First-principles data

According to transition-state theory on HSE06-D3(BJ)//r²SCAN+rVV10, the reaction C2H5O* → C2H4 + OH* at a full inhibitor layer of ethanol (bound by EtOH + OH* → C2H5O* + H2O; 5.6 per nm²) on Cu2O(100) with 5.6×10¹⁴ cm⁻² bridging OH (copper native oxide model) (1.43 nm² cell) (remark: r2SCAN+rVV10 missed its lab check on layers' densities and losses) has an Arrhenius parameter Ea for the forward rate constant at 250 °C of 2.95 eV, a log10[k₊ (s⁻¹)] for the forward reaction at 250 °C of -14.9, a log10 of the rate constant of the reverse reaction in s⁻¹ at 250 °C of -11.0, an Arrhenius-form activation energy for release of the gaseous product from the surface at 250 °C of 0.20 eV and a base-10 logarithm of the product desorption rate constant in s⁻¹ at 250 °C of 13.0.

According to transition-state theory on r²SCAN+rVV10, the reaction C5H13O2Si* + H* → C3H8 + C2H6O2Si* at a full inhibitor layer of trimethoxy(propyl)silane (bound by Si(nPr)(OMe)3 + H* → SiC5H13O2* + CH4O; 2.8 per nm²) on amorphous SiO2 surface with an OH density of 4.1 nm⁻² (1.45 nm² cell) (remark: this method missed its lab check on layers' densities and losses; a higher saddle may lie on the way; one patch of a glass that a learned potential made; the slab has a lower form) has an Arrhenius parameter Ea for the forward rate constant at 250 °C of 2.50 eV, a decadic logarithm of the prefactor k0 (in s⁻¹) for the forward step at 250 °C of 12.6, a log10[k₊ (s⁻¹)] for the forward reaction at 250 °C of -11.5 and a log10 of the rate constant of the reverse reaction in s⁻¹ at 250 °C of -20.7.